Calculated properties

Q: What does r²SCAN give for SnIn₂MgO₆ (space group R3)?
A: The elastic stiffness constant C15 is -2.8 GPa.

Task: estimate the r2SCAN+U and HSE06 result for MoVSc₂O₆ (space group R3).
Answer: elastic stiffness constant C15 -13.0 GPa